{"formula": "GeHfNi", "sg": "F-43m, #216", "xc": "GW (G0W0 from LDA)", "calculated smallest direct gap [eV]": 1.739}
{"formula": "O6SnSr2Zr", "sg": "I4/m, #87", "xc": "DFT-LDA", "calculated smallest direct gap [eV]": 4.085}